DFT results

When Sb substituting for Ge in MgSc2GeO6 [R3] (25% Sb) is calculated with HSE, the calculated largest energy gap near the Fermi level is 3.433 eV, the calculated E_gap (HOMO-LUMO) is 1.290 eV, the total spin magnetic moment of the cell is 1 μ_B and the maximum site-projected spin moment is 0.207 μ_B.
When Zr2TiV3N8 [Cm] is calculated with PBEsol+DMFT, the calculated energy band gap is 0.00 eV.
We ran vdW-DF-C09 on LiCdInSe3 [Cm] (remark: doubtful: it includes the strain energy of another functional's geometry) and found that its ΔEf is -0.76 eV per atom.
When the neutral point defect He_{i} in Eu2H3Br [P-3m1] (24-atom cell, from the pure elements) is calculated with GGA-PBEsol, the E_f is 1.13 eV.
When the neutral point defect V_{Y} (site 1 of 2) in Y3Pd12Ag [P4/mmm] (32-atom cell, from the pure elements) is calculated with PET-OMat-S (machine-learned potential), the E_f is 4.93 eV.
We ran r²SCAN on the point defect Cd_{Ga} (site 2 of 7) in Ga7AlAs8 [P3m1] (1 in 21) and found that its calculated largest energy gap near the Fermi level is 0.740 eV and its calculated E_gap (HOMO-LUMO) is 0.000 eV.
We ran r²SCAN on the point defect Sb_{Ti} in pseudobrookite-type Al2TiO5 (1 in 6) (remark: doubtful) and found that its energy of substitution is 7.45 eV.
When Ta2CrRu3 [R-3m] is calculated with r²SCAN, the electronic density of states near the Fermi level (within about 0.4 eV) is 0.995 states/eV per atom.
We ran HSE on the (110) surface of Hg2SeTe [Pmn21] (4.0 Å film) and found that its calculated energy band gap is 2.55 eV.
When the point defect Pb_{Ta} in TaW [P4/nmm] (1 in 16) is calculated with r²SCAN, the cell parameter a is 3.214 Å, the c-axis length is 6.586 Å, the ⟨dNN⟩ (dopant site, 14-fold coordination) is 3.038 Å and the lattice volume change on a per-atom basis is 1.068 %.
When a (010) film of BiSb3Te6 (about 8 Å thick (on the ordered crystal's own axes)) is calculated with HSE, the CBM depth below vacuum is 4.15 eV.
When Mn2B(010) [Fddd] (7.1 Å film) is calculated with LDA (remark: doubtful: it includes the strain energy of another functional's geometry), the surface formation energy is 4.28 J/m².
We ran r²SCAN on the (11-20) surface of HfMoN2 [P-6m2] (7.3 Å film) and found that its electronic density of states near the Fermi level (within about 0.2 eV) is 0.548 states/eV per atom.
When Bi5SbTe2S7 [Cm] is calculated with r2SCAN+D4 (remark: doubtful: it includes the strain energy of another functional's geometry), the ΔEf is -0.40 eV per atom.
When Mn2Co3CuNi2 [Fmmm] is calculated with PBEsol+DMFT, the largest lasting magnetic moment of any d shell in the paramagnetic regime is 2.931 μ_B and the maximum instantaneous local moment of a d shell is 3.256 μ_B.
When the neutral point defect Mn_{Fe} in Mn2FeSn [F-43m] (32-atom cell) is calculated with GAM, the electronic density of states near the Fermi level (within about 0.4 eV) is 0.932 states/eV per atom, the DOS spin polarization near EF is -40.65 %, the total spin magnetic moment of the cell is 66.71 μ_B and the maximum site-projected spin moment is 3.215 μ_B.